First-principles data

DFT (r2SCAN) predicts that Hf2Te (C2/m, No. 12) has a lattice constant a of 15.24 Å, a lattice constant b of 3.752 Å, a lattice constant c of 10.10 Å, a density of 11.15 g/cm³, a mean distance to the nearest neighbour of 2.931 Å and a β of the conventional cell of 90.53 °. DFT (r2SCAN) gives VAu6Ni (P4/mmm, No. 123) a lattice constant a of 4.035 Å, a lattice constant c of 8.094 Å, a density of 16.27 g/cm³ and a mean distance to the nearest neighbour of 2.833 Å.